Computed values

* gaseous SbHF2, name: difluorohydridoantimony: binary-encounter-Bethe (BEB) theory on G0W0 levels//ωB97X-D3(BJ) (remark: not checked against measurements) electron kinetic energy at the ionisation cross-section peak (E_peak) 89 eV
* gaseous BMe2(NHMe), name: dimethyl(methylamino)borane: binary-encounter-Bethe (BEB) theory on G0W0 levels//ωB97X-D3(BJ) (remark: not checked against measurements) electron kinetic energy at the ionisation cross-section peak (E_peak) 72 eV
* gaseous AlCl(NiPr2), name: chloro(diisopropylamido)aluminium: binary-encounter-Bethe (BEB) theory on G0W0 levels//ωB97X-D3(BJ) (remark: not checked against measurements) electron kinetic energy at the ionisation cross-section peak (E_peak) 70 eV
* gaseous Te(NCO)2, name: bis(isocyanato)tellurium: binary-encounter-Bethe (BEB) theory on G0W0 levels//ωB97X-D3(BJ) (remark: not checked against measurements) electron kinetic energy at the ionisation cross-section peak (E_peak) 80 eV
* gaseous GeCl3I, name: trichloroiodogermane: binary-encounter-Bethe (BEB) theory on G0W0 levels//ωB97X-D3(BJ) (remark: not checked against measurements) electron kinetic energy at the ionisation cross-section peak (E_peak) 64 eV
* gaseous GeH3(NiPr2), name: (diisopropylamino)germane: binary-encounter-Bethe (BEB) theory on G0W0 levels//ωB97X-D3(BJ) (remark: not checked against measurements) electron kinetic energy at the ionisation cross-section peak (E_peak) 70 eV
* gaseous tBu-dad, name: 1,4-di-tert-butyl-1,4-diazabutadiene: binary-encounter-Bethe (BEB) theory on G0W0 levels//ωB97X-D3(BJ) (remark: not checked against measurements) electron kinetic energy at the ionisation cross-section peak (E_peak) 74 eV
* gaseous SeI, name: selenium monoiodide: binary-encounter-Bethe (BEB) theory on G0W0 levels//ωB97X-D3(BJ) (remark: not checked against measurements) electron kinetic energy at the ionisation cross-section peak (E_peak) 53 eV
* gaseous HCN, name: hydrogen cyanide: binary-encounter-Bethe (BEB) theory on G0W0 levels//ωB97X-D3(BJ) (remark: not checked against measurements) electron kinetic energy at the ionisation cross-section peak (E_peak) 84 eV
* gaseous Al(CF3)3, name: tris(trifluoromethyl)aluminium: binary-encounter-Bethe (BEB) theory on Hartree-Fock orbitals with an ωB97M-V threshold (remark: not checked against measurements; its ionization threshold is unsure) electron kinetic energy at the ionisation cross-section peak (E_peak) 120 eV
* gaseous SiF2(SH), name: difluoro(sulfanyl)silicon: binary-encounter-Bethe (BEB) theory on G0W0 levels//ωB97X-D3(BJ) (remark: not checked against measurements) electron kinetic energy at the ionisation cross-section peak (E_peak) 82 eV
* gaseous AsH2(iPr), name: isopropylarsine: binary-encounter-Bethe (BEB) theory on G0W0 levels//ωB97X-D3(BJ) (remark: not checked against measurements) electron kinetic energy at the ionisation cross-section peak (E_peak) 66 eV
* gaseous P(SMe)3, name: tris(methanethiolato)phosphine: binary-encounter-Bethe (BEB) theory on G0W0 levels//ωB97X-D3(BJ) (remark: not checked against measurements) electron kinetic energy at the ionisation cross-section peak (E_peak) 62 eV
* gaseous MgH2, name: magnesium dihydride: binary-encounter-Bethe (BEB) theory on G0W0 levels//ωB97X-D3(BJ) (remark: not checked against measurements) electron kinetic energy at the ionisation cross-section peak (E_peak) 46 eV
* gaseous GaF3(CO), name: carbonyltrifluorogallium: binary-encounter-Bethe (BEB) theory on G0W0 levels//ωB97X-D3(BJ) (remark: not checked against measurements) electron kinetic energy at the ionisation cross-section peak (E_peak) 116 eV
* gaseous C(OH), name: hydroxocarbon: binary-encounter-Bethe (BEB) theory on G0W0 levels//ωB97X-D3(BJ) (remark: not checked against measurements) electron kinetic energy at the ionisation cross-section peak (E_peak) 84 eV
* gaseous PbMe, name: methyllead: binary-encounter-Bethe (BEB) theory on G0W0 levels//ωB97X-D3(BJ) (remark: not checked against measurements; too low, as an outer core shell is left out) electron kinetic energy at the ionisation cross-section peak (E_peak) 51 eV
* gaseous InCl2(Me-amd), name: dichloro(N,N'-dimethylacetamidinato)indium: binary-encounter-Bethe (BEB) theory on G0W0 levels//ωB97X-D3(BJ) (remark: not checked against measurements) electron kinetic energy at the ionisation cross-section peak (E_peak) 74 eV
* gaseous SnClI2, name: chlorodiiodotin: binary-encounter-Bethe (BEB) theory on G0W0 levels//ωB97X-D3(BJ) (remark: not checked against measurements) electron kinetic energy at the ionisation cross-section peak (E_peak) 54 eV